tetragonal GaAuS2 (I-42d)
functional: DFT (r2SCAN)
hole eff. mass (directional harmonic avg.): 0.193 m_e
median optical transition energy: 4.696 eV

trigonal ScAgSe2 (P3m1)
functional: DFT (LDA)
hole eff. mass (directional harmonic avg.): 0.301 m_e

Pb4GeSe3Te2 (R-3m)
functional: DFT (r2SCAN)
remark: doubtful
hole eff. mass (directional harmonic avg.): 0.114 m_e

monoclinic bismuth tungstate (C2/m)
functional: DFT (r2SCAN)
remark: doubtful
hole eff. mass (directional harmonic avg.): 1.986 m_e